orthorhombic GdCrS3 [Pnma, no. 62] by DFT-r2SCAN => maximum integrated spin magnetization within an atomic sphere 7.00 Bohr magnetons
Ni2Pt2GeSi [P4mm] by DFT-HSE06 => calculated Eg^SOC 0.00 eV